compound	system	theory	remark	net Si loading per cycle at T = 100 °C [atoms/nm²]	net Ti loading per cycle at T = 100 °C [atoms/nm²]	net Si loading per cycle at T = 200 °C [atoms/nm²]	net Ti loading per cycle at T = 200 °C [atoms/nm²]	net Si loading per cycle at T = 300 °C [atoms/nm²]	net Ti loading per cycle at T = 300 °C [atoms/nm²]
thermal ALD of TiSi2 on Si-terminated C49-TiSi2(021) (axes a < c < b) from Ti(CH3)Cl3, then SiH4, then H2	doses: 10 Pa for 2 s then 100 Pa for 10 s then 100 Pa for 10 s, with 5 s purges	a mean-field microkinetic model on RPBE//rev-vdW-DF2 (worse than guessing on published processes)	this model missed its lab check; the model has no sink for the precursor's carbon, so any that stays limits growth; no growth of TiSi2; that may be false, as this functional puts deposition too far uphill	0.00	0.00	0.00	0.00	0.017	0.00